Simulation summary

Calculations on magnesium at the Σ19 (331)[1-10] symmetric tilt grain boundary in face-centered cubic copper (solute on the Cu site 0.9 Å away from the interface plane, boundary area of 1.11 nm² per solute atom) with r2SCAN meta-GGA (remark: this method missed its lab check) yield a dopant or impurity segregation energy, bulk Cu substitutional site as zero (negative if trapped) of -0.03 eV.